Relaxed structures from a DFT study of Ti on Si's site next to interstitial N in SiC (P63mc)

They can include metastable forms and reference structures, such as a clean host or a free molecule. Learned potentials proposed many of the starting structures, and made any amorphous part.

A periodic cell (C200NSi199Ti, charge -1), relaxed in r2SCAN:
401
Lattice="15.3894 0 0 -7.6947 13.3276 0 0 0 20.1543" pbc="T T T"
Si 9.242 0.005 -0.002
Si 12.316 0.004 -0.002
Si -1.534 2.667 0
Si 10.779 2.669 0.001
Si -3.074 5.334 0.003
Si 0.002 5.331 0
Si 3.081 5.33 0.001
Si 6.163 5.336 -0.002
Si 9.239 5.335 0.001
Si -4.613 8 0
Si -1.538 7.999 0
Si 1.54 7.998 0.002
Si 4.62 7.998 0.003
Si 7.7 7.999 -0.002
Si 0 10.666 0.001
Si 3.08 10.664 0.003
Si 6.161 10.665 0
C 3.178 0.058 1.698
C 15.375 0.002 1.811
C 9.228 10.649 1.811
C 6.181 0.012 1.861
C 9.245 0.004 1.885
C 12.321 0.002 1.887
C -1.529 2.659 1.892
C 1.535 2.662 1.872
C 4.64 2.682 1.861
C 7.706 2.673 1.883
C 10.78 2.669 1.889
C -3.074 5.334 1.891
C 0.001 5.331 1.888
C 3.08 5.329 1.889
C 6.165 5.34 1.885
C 9.24 5.336 1.889
C -4.618 8.009 1.892
C -1.539 7.998 1.888
C 1.539 7.997 1.89
C 4.619 7.998 1.891
C 7.701 8.004 1.887
C -3.084 10.661 1.872
C -0.001 10.666 1.889
C 3.08 10.664 1.891
C 6.158 10.664 1.894
Si -6.083 12.481 2.161
Si 0.017 1.749 2.521
Si 3.093 1.791 2.48
Si 6.164 1.782 2.508
Si 9.241 1.78 2.518
Si 12.319 1.777 2.521
Si -1.535 4.437 2.522
Si 1.539 4.436 2.521
Si 4.628 4.446 2.516
Si 7.701 4.447 2.518
Si 10.777 4.445 2.521
Si -3.08 7.115 2.522
Si -0.002 7.107 2.521
Si 3.078 7.106 2.521
Si 6.162 7.113 2.521
Si 9.237 7.115 2.521
Si -4.633 9.802 2.521
Si -1.545 9.778 2.521
Si 1.537 9.776 2.521
Si 4.619 9.775 2.524
Si 7.705 9.786 2.521
Si -3.059 12.446 2.48
Si 0.009 12.447 2.516
Si 3.085 12.443 2.521
Si 6.172 12.442 2.521
N -5.714 12.695 3.729
C 3.103 1.948 4.342
C -2.918 12.376 4.342
C 0.001 1.748 4.428
C 6.167 1.784 4.407
C 9.239 1.78 4.415
C 12.309 1.777 4.419
C -1.541 4.438 4.419
C 7.7 4.447 4.415
C 10.773 4.443 4.417
C 1.523 4.456 4.416
C 4.636 4.472 4.413
C -3.083 7.109 4.419
C -0.004 7.106 4.416
C 3.074 7.108 4.416
C 6.152 7.105 4.417
C 9.232 7.106 4.419
C 7.675 9.737 4.424
C -4.641 9.79 4.428
C -1.535 9.753 4.416
C 1.536 9.771 4.416
C 4.61 9.77 4.419
C 0.035 12.442 4.413
C 3.073 12.438 4.417
C 6.114 12.441 4.424
C -6.354 12.325 4.894
Ti 3.122 0.026 4.994
Si 9.242 0.002 5.039
Si 12.291 0 5.045
Si 1.544 2.669 5.029
Si 4.632 2.697 5.031
Si 7.699 2.668 5.036
Si 10.774 2.667 5.041
Si 13.853 2.658 5.045
Si -0.005 5.334 5.04
Si 3.076 5.329 5.034
Si 6.161 5.338 5.039
Si 9.236 5.332 5.041
Si 12.31 5.331 5.04
Si -1.539 7.992 5.04
Si 1.535 7.995 5.037
Si 4.613 7.994 5.039
Si 7.684 7.979 5.045
Si 10.767 8.003 5.045
Si -3.073 10.665 5.029
Si -0.003 10.663 5.034
Si 3.073 10.661 5.039
Si 6.15 10.659 5.043
Si -1.505 13.326 5.031
Si 15.281 0.007 5.185
Si 9.186 10.565 5.185
C 6.153 0.001 6.93
C 9.228 0.001 6.931
C 12.294 0.002 6.941
C 1.533 2.654 6.93
C 4.616 2.663 6.93
C 7.692 2.665 6.929
C 10.768 2.665 6.932
C 13.841 2.663 6.94
C -0.006 5.328 6.931
C 3.073 5.325 6.927
C 6.153 5.326 6.931
C 9.231 5.328 6.932
C 12.308 5.329 6.931
C -1.545 7.994 6.931
C 1.534 7.994 6.928
C 4.611 7.992 6.93
C 7.687 7.981 6.941
C 10.765 7.99 6.94
C -3.091 10.663 6.93
C -0.008 10.661 6.927
C 3.071 10.66 6.93
C 6.147 10.657 6.939
C 15.323 0.012 7.049
C 9.211 10.599 7.049
C -4.628 13.322 7.092
Si 1.527 0.873 7.595
Si 4.606 0.883 7.585
Si 7.687 0.886 7.559
Si 10.76 0.888 7.564
Si 13.813 0.899 7.617
Si -0.002 3.547 7.561
Si 3.072 3.543 7.556
Si 6.149 3.549 7.559
Si 9.229 3.552 7.56
Si 12.307 3.555 7.562
Si -1.543 6.218 7.561
Si 1.535 6.215 7.556
Si 4.612 6.213 7.557
Si 7.687 6.21 7.564
Si 10.771 6.216 7.562
Si 9.223 8.848 7.617
Si -3.085 8.887 7.561
Si -0.006 8.884 7.556
Si 3.072 8.882 7.557
Si 6.151 8.878 7.564
Si -4.636 11.549 7.595
Si 7.676 11.54 7.608
Si -1.552 11.552 7.556
Si 1.531 11.55 7.557
Si 4.608 11.55 7.564
C 1.518 0.895 9.494
C 4.626 0.894 9.483
C 7.692 0.887 9.457
C 10.763 0.888 9.461
C 13.822 0.898 9.499
C 3.073 3.549 9.457
C -0.007 3.553 9.461
C 6.153 3.552 9.457
C 9.23 3.552 9.457
C 12.305 3.555 9.46
C -1.543 6.218 9.457
C 1.535 6.217 9.454
C 4.612 6.216 9.455
C 7.689 6.212 9.461
C 10.77 6.214 9.46
C -3.083 8.88 9.461
C -0.004 8.883 9.454
C 3.073 8.883 9.455
C 6.152 8.88 9.463
C 9.227 8.857 9.499
C -4.622 11.529 9.494
C -1.546 11.549 9.457
C 1.533 11.549 9.455
C 7.684 11.545 9.495
C 4.61 11.55 9.463
Si 6.154 0 10.084
Si 9.227 -0.001 10.078
Si 12.296 -0.001 10.094
Si 15.375 0.003 10.098
Si 1.531 2.665 10.088
Si 4.615 2.665 10.084
Si 7.691 2.664 10.077
Si 10.767 2.665 10.08
Si 13.841 2.671 10.093
Si -0.004 5.329 10.077
Si 3.073 5.326 10.075
Si 6.151 5.326 10.078
Si 9.23 5.327 10.08
Si 12.308 5.329 10.08
Si -1.543 7.995 10.077
Si 1.534 7.994 10.075
Si 4.612 7.993 10.078
Si 7.686 7.984 10.094
Si 10.772 7.986 10.093
Si 9.229 10.648 10.098
Si -3.083 10.656 10.088
Si -0.007 10.661 10.075
Si 3.072 10.66 10.078
Si 6.147 10.657 10.092
Si -4.623 13.324 10.077
C 3.075 -0.001 11.972
C 15.381 -0.001 11.984
C -1.543 2.67 11.979
C 1.535 2.67 11.976
C 4.614 2.669 11.972
C 7.693 2.665 11.967
C 10.77 2.665 11.97
C -0.002 5.332 11.968
C 3.075 5.332 11.965
C 6.152 5.33 11.968
C 9.232 5.329 11.97
C 12.31 5.331 11.97
C -4.615 7.991 11.979
C -1.54 7.995 11.968
C 1.536 7.995 11.966
C 4.612 7.994 11.968
C 7.687 7.991 11.979
C -3.076 10.657 11.976
C -0.002 10.66 11.965
C 3.073 10.66 11.968
C 6.147 10.657 11.978
C 9.228 10.656 11.984
C -1.538 13.324 11.972
C 1.536 13.326 11.968
C 4.608 13.324 11.979
Si -0.003 1.779 12.602
Si 3.075 1.777 12.595
Si 6.154 1.776 12.595
Si 9.231 1.776 12.596
Si 12.308 1.777 12.601
Si -1.54 4.445 12.601
Si 1.537 4.445 12.598
Si 4.613 4.444 12.596
Si 7.692 4.442 12.596
Si 10.771 4.442 12.599
Si -3.076 7.106 12.601
Si -0.001 7.108 12.597
Si 3.074 7.107 12.596
Si 6.149 7.105 12.601
Si 9.231 7.106 12.601
Si -4.617 9.771 12.602
Si -1.538 9.771 12.598
Si 1.536 9.772 12.596
Si 4.61 9.77 12.6
Si 7.689 9.77 12.604
Si -6.158 12.438 12.599
Si -3.08 12.438 12.595
Si -0.001 12.436 12.596
Si 3.072 12.436 12.601
Si 6.149 12.436 12.604
C -0.001 1.78 14.493
C 3.078 1.78 14.488
C 6.158 1.778 14.488
C 9.235 1.777 14.492
C 12.311 1.777 14.495
C -1.539 4.446 14.495
C 1.539 4.448 14.492
C 4.616 4.449 14.488
C 7.694 4.444 14.492
C 10.773 4.443 14.495
C -3.075 7.107 14.495
C 0.001 7.109 14.492
C 3.076 7.109 14.492
C 6.152 7.108 14.494
C 9.233 7.108 14.495
C -4.615 9.772 14.493
C -1.535 9.771 14.492
C 1.539 9.772 14.492
C 4.612 9.771 14.494
C 7.691 9.772 14.495
C -6.156 12.439 14.491
C -3.075 12.438 14.488
C 0.005 12.436 14.488
C 3.076 12.436 14.494
C 6.152 12.437 14.495
Si -0.002 0 15.107
Si 3.08 0.002 15.104
Si 9.235 -0.001 15.114
Si -1.539 2.669 15.113
Si 1.54 2.67 15.108
Si 4.618 2.672 15.103
Si 7.696 2.667 15.112
Si 10.773 2.666 15.116
Si -3.077 5.332 15.118
Si 0.001 5.334 15.116
Si 3.078 5.334 15.115
Si 6.155 5.333 15.114
Si 9.234 5.332 15.116
Si -4.614 7.995 15.113
Si -1.536 7.997 15.116
Si 1.539 7.997 15.116
Si 4.614 7.996 15.118
Si 7.692 7.996 15.114
Si -6.157 10.661 15.107
Si -3.074 10.661 15.108
Si 0.002 10.661 15.115
Si 3.076 10.661 15.118
Si 6.151 10.66 15.114
Si -1.533 13.326 15.103
Si 4.614 13.326 15.114
C -0.002 0.002 16.99
C 3.086 0.005 16.985
C 6.17 -0.001 16.983
C 9.239 0 17.001
C 12.31 -0.001 16.999
C -1.538 2.671 16.997
C 1.541 2.673 16.991
C 4.623 2.679 16.983
C 7.7 2.669 16.998
C 10.776 2.667 17.005
C -3.076 5.333 17.006
C 0.002 5.334 17.004
C 3.08 5.335 17.003
C 6.159 5.336 17.001
C 9.236 5.333 17.005
C -4.612 7.995 16.997
C -1.535 7.997 17.004
C 1.541 7.998 17.006
C 4.617 7.998 17.006
C 7.693 7.996 16.999
C -6.155 10.66 16.99
C -3.07 10.661 16.991
C 0.004 10.662 17.003
C 3.079 10.662 17.006
C 6.153 10.661 16.999
Si 1.54 0.895 17.607
Si 4.64 0.902 17.592
Si 7.703 0.892 17.627
Si 10.776 0.89 17.634
Si 13.846 0.894 17.618
Si 0.002 3.557 17.63
Si 3.082 3.557 17.627
Si 6.162 3.56 17.627
Si 9.238 3.557 17.635
Si 12.315 3.556 17.636
Si -1.536 6.221 17.637
Si 1.541 6.221 17.637
Si 4.619 6.221 17.636
Si 7.697 6.222 17.634
Si 10.776 6.221 17.636
Si -3.075 8.886 17.63
Si 0.002 8.887 17.637
Si 3.079 8.886 17.638
Si 6.157 8.886 17.635
Si 9.236 8.879 17.618
Si -4.61 11.549 17.607
Si -1.535 11.553 17.627
Si 1.541 11.552 17.636
Si 4.618 11.552 17.635
Si 7.693 11.55 17.616
C 1.543 0.895 19.487
C 4.665 0.916 19.457
C 7.712 0.895 19.518
C 10.779 0.892 19.528
C 13.841 0.899 19.502
C 0.002 3.557 19.523
C 3.083 3.556 19.521
C 6.17 3.566 19.518
C 9.242 3.559 19.528
C 12.317 3.558 19.531
C -1.536 6.222 19.531
C 1.542 6.221 19.531
C 4.62 6.222 19.531
C 7.7 6.224 19.528
C 10.778 6.223 19.531
C -3.075 8.886 19.523
C 0.002 8.888 19.531
C 3.08 8.887 19.533
C 6.158 8.887 19.531
C 9.238 8.872 19.502
C 7.693 11.55 19.501
C -4.609 11.552 19.487
C -1.535 11.555 19.521
C 1.542 11.553 19.531
C 4.62 11.552 19.531
Si 3.134 0.033 20.037
Si 6.172 0.012 20.133
Si 15.375 0.012 20.095
Si 1.54 2.663 20.141
Si 4.635 2.674 20.133
Si 7.704 2.671 20.149
Si 9.236 10.645 20.095
Si -3.079 10.665 20.141
